Pd3Tl2S2 [R-3m] by DFT (r2SCAN) => bulk modulus B 61 GPa
KMoSbO5 [P21/c] by r²SCAN+rVV10 => formation enthalpy -2.01 eV/atom
orthorhombic Y₄O₄S₃ [Amm2] by DFT (r2SCAN) => modulus of elasticity in shear 50 GPa, Young's modulus 128 GPa
TaNb3N4 [P-6m2] by DFT (r2SCAN) => ρ 9.87 g/cc, E_hull (compound itself excluded from the hull) 9 meV per atom, cohesive energy Ec 7.14 eV/atom, electronic density of states at the Fermi level N(EF) 0.05 per eV per atom